{"compound": "Sn6S2PoTe3", "space_group": "C2/m", "system": "ε_[010] = +0.75%, uniaxial", "method": "r²SCAN", "theoretical band gap [eV]": 0.0}